{"compound": "metal-insulator-metal stack (amorphous HfO2, W(110) electrodes, O excess of 6.2 atoms/nm²)", "system": "O atom (bonded to 2 W at 2.15 to 2.16 Å and 2 Hf at 2.21 to 2.35 Å; 1.6 Å into the amorphous HfO2 from the electrode's outer plane) in a stack", "method": "LAK ΔSCF on r2SCAN geometries", "remark": "atoms' shifts narrowly missed their lab check; one small model of the interface; the stack has a lower, rebuilt form; the oxide's binding energies are probably too high", "core-level O 1s binding energy (from the Fermi level, calibrated to one measured line) [eV]": 530.65}
{"compound": "adsorbate-free monoclinic HfO2(-111) surface", "system": "ordered monolayer of the phosphonic acid C6H6F9O3P (R-PO(OH)2 → RPO3H* + H*, R = 1H,1H,2H,2H-perfluorohexyl, H* on a surface anion)", "method": "rev-vdW-DF2", "remark": "not checked against measurements; a small difference, which magnifies errors; at one density or more, protons moved, so the layer isn't quite the equation's product", "reaction energy per added molecule (on going from 2.29 to 3.44 per nm², negative if favourable) [eV]": -2.6}